When a Ga-for-Si substitution neighboring a Ge-for-Si substitution in α-quartz silica (P3221) (charge +1, spin 1, about C1 symmetry, nucleus: O with 1 Si at 1.61 Å and 1 Ga at 1.74 Å, 2.82 Å from the atom with the most spin) is calculated with DFT-HSE06, the ¹⁷O Fermi contact term is -3.62 MHz, the anisotropic part b of the ¹⁷O hyperfine interaction (A∥ = a_iso + 2b) is 3.62 MHz, the ¹⁷O NQCC is -5.63 MHz, the quadrupole asymmetry parameter is 0.38, the spin-up minus spin-down electron count in the atom's Voronoi cell is 0.077 electrons and the PAW-sphere s spin population of the atom is 0.002 electrons.